Simulation summary

Calculations on the reaction 5 Ti(C6H6)2(g) + 3 SiH4(g) → Ti5Si3(s) + 10 C6H6(g) + 6 H2(g) with ωB97M-V with measured sublimation enthalpies and rev-vdW-DF2's formation energy of the solid (remark: this method missed its lab check) yield a ΔH$_r$ at 298 K of -10.80 eV.
Calculations on a W$_\text{Hf}$ center in HfO$_2$ (hafnium oxide) in No. 29 (charge 0, spin 1, about C1 symmetry, nucleus: Hf with 7 O at 2.04 to 2.25 Å, 3.51 Å from the atom with the most spin) with hybrid DFT (HSE06) (remark: the electron may be partly the host's own) yield an integrated spin magnetization in the atom's Voronoi volume of 0.003 electrons and an integrated d spin density inside the atomic PAW sphere of 0.002 electrons.
Calculations on a loss peak (mostly the O-H stretch of hydrogen-bonded OH bonded to Si; the highest in wavenumber of 3 such) in the infrared difference spectrum (after less before, reacting groups only, field normal to the surface, 20 cm-1 line width) of the step Si-O-H* + HfCl4 → Si-O-HfCl3* + HCl (earlier: SiCl4 binds at O-H and loses Cl as HCl, then H2O replaces the grafted group's Cl with OH, releasing HCl (three times)) on α-cristobalite SiO2(101) with 4.9 single silanols per nm² (1.6 nm² cell) with r²SCAN+rVV10 (remark: such values missed their lab check in r2SCAN+rVV10; the product may have lower forms) yield a harmonic vibrational frequency of 3657 1/cm.
Calculations on a single Co adatom on the Ru(10$\bar{1}$0) surface with DFT (PBEsol) yield a nearest-neighbour distance to Ru at the preferred adsorption site of 2.42 angstrom, a h$_{ad}$ at the global-minimum site (zero at the clean surface's outermost atom) of 1.33 angstrom, a Bader charge at the preferred adsorption site of 0.14 e and an abs(m$_s$) of the adatom from Hirshfeld partitioning, lowest-energy adsorption site of 1.67 Bohr magnetons.
With rev-vdW-DF2, we obtain for the reaction Ir(C2H4)(acac)* → Ir(acac)* + C2H4* on Ir(100) (acac: acetylacetonate) (remark: this method missed its lab check) a barrier height from the adsorbed reactant to the transition state of 1.31 eV.
With TASK on r²SCAN+rVV10 geometries, we obtain for the Mo/o-Hf$_{0.5}$Zr$_{0.5}$O$_2$/Mo stack in short circuit ((001)-oriented Pca2_1 film, (110)-oriented metal) (8-cation-layer monodomain film, cation-ordered, biaxially strained by -1%, sharp interfaces, bcc Mo electrodes strained to the film lattice, P referenced to cubic fluorite) (remark: not checked against measurements) an E$_⊥$ in the film (normal to the film plane, negative if opposing P) of 1.0 MV/cm.
With HSE06//r²SCAN+rVV10, we obtain for the removal of one surface atom as GeF(g) on germanium (100)-(2×1) with a single hydrogen on each dimer atom, after 6.3 H per nm² are replaced by fluorine (surface area of 1.28 nm² per cell) (remark: not checked against measurements; an upper bound) a ΔE$_{removal}$ at the most favorable site found, with any ligands drawn from the surface of 4.21 eV.
Calculations on an O atom (bonded to 1 N at 1.49 Å, 1 Ga at 1.91 Å and 1 Zn at 2.19 Å; bonded to the added N; 6.0 Å into the amorphous InGa3Zn2O8 from the other interface) at an O vacancy with added N (charge +1; 6.7 Å into the amorphous InGa3Zn2O8 from the interface) in a stack of amorphous InGa$_3$Zn$_2$O$_8$ with an amorphous HfO$_2$ overlayer with HSE06 ΔSCF (remark: atoms' shifts narrowly missed their lab check; one small model of the interface; includes a wider rearrangement of the stack) yield an O 1s core-level shift relative to the same atom in the defect-free structure of 2.11 eV.
With DFT (r2SCAN), we obtain for an O atom (bonded to 2 In and 2 Zn; 3.28 Å from the defect) at an O vacancy (charge 0; the missing O was bonded to 1 In, 1 Ga and 1 Zn; nearest metals Ga at 1.4 Å, Zn at 1.6 Å, In at 2.1 Å, Zn at 3.3 Å and Zn at 3.4 Å) in amorphous In-Ga-Zn oxide (In:Ga:Zn = 5:1:3) (remark: such values missed their lab check; a learned potential made the glass) a ¹⁷O quadrupolar coupling constant C_Q of -1.19 MHz and a quadrupolar asymmetry of 0.16.
Calculations on randomly distributed substitutional Pt on Al sites in Al (aluminum) in No. 225 (defect-to-lattice-site ratio 2.9:100, frozen ions, orientationally averaged) with LDA + Kubo-Greenwood on PBEsol geometries yield a residual electrical resistivity of 6.6 μΩ-cm and a residual resistivity per unit defect concentration of 2.3 μΩ cm per % of sites.
With DFT (r2SCAN), we obtain for an O atom (bonded to 2 In and 1 Ga; 3.23 Å from the defect) at an O vacancy (charge 0; the missing O was bonded to 3 In; nearest metals In at 1.8 Å, In at 2.0 Å, In at 2.5 Å, Zn at 3.4 Å and Ga at 3.5 Å) in amorphous In-Ga-Zn-O (In:Ga:Zn = 2:3:1) (remark: not checked against measurements; a learned potential made the glass; with the core hole its sign may differ) an initial-state O 1s core-level shift (CLS) from the mean O binding energy in the defect-free film of -0.05 eV and a change in the atom's initial-state O 1s binding energy on introducing the defect of 0.12 eV.
With PBE0-D3(BJ) on r²SCAN+rVV10 geometries, we obtain for the reaction Ti-O + HCl → Ti-Cl + H-O of one molecule with one Ti-O bond in amorphous-phase TiO$_2$ (scission of a representative 2.03 Å bond, with 6 O around the attacked titanium and 3 Ti around the leaving oxygen, whose other bonds lie 107° and 118° from it) (remark: the same calculation in r2SCAN+rVV10 missed its lab check on reaction energies; a learned potential made the glass; other bonds change too; the search is unsure in glasses with a metal; the molecule splits at another bond first) a reaction energy relative to the gas-phase molecule and the pristine glass (negative = exothermic) of 1.19 eV.
With ωB97M-V/SMD//B3LYP-D4, we obtain for cleavage of the Ge-Ge linkage in Ge(OGeH$_3$)$_2$(GeH$_3$)-GeH$_3$, a cluster model of Ge beneath its native oxide, by aqueous HF$_2$⁻ (3 more waters included explicitly, 1 mol dm⁻³ etchant, proceeds directly with no adduct) (remark: this method missed its lab check; in ωB97M-V/SMD it lies below a neighboring minimum, so is no barrier from that side) a free energy of the third activated complex (H transfer) relative to the sum of the individual reactant free energies at 25 °C of 103.6 kJ mol⁻¹.
With HSE06 on r²SCAN geometries, we obtain for an O atom (bonded to 2 Ga and 2 Zn at 1.86 to 2.17 Å) in amorphous ternary oxide containing gallium and zinc in a mole ratio of 1 to 2 (non-defective cell, melt-quench realization 3) (remark: such values missed their lab check; a learned potential made the glass) a ¹⁷O quadrupolar coupling constant C_Q of -3.12 MHz.
With PW6B95-D3(BJ)//ωB97X-D3(BJ), we obtain for the vapor-phase ligand metathesis of TiH$_3$Cl with SiH$_4$ giving TiH$_4$ and SiH$_3$Cl (remark: not checked against measurements) a ΔH$_r$(T = 298 K) of 130.0 kJ mol⁻¹.
Calculations on polar orthorhombic (Pca21) ZrO2 with Sc on 3.12% of the cation sites and H on 1.56% of the anion sites (stress-free, one quasi-random Zr31ScO63H cell) with r²SCAN+rVV10 yield an effective coordination of H atoms of 3.0 and a d$_{mean}$(H), bond length of 2.193 angstrom.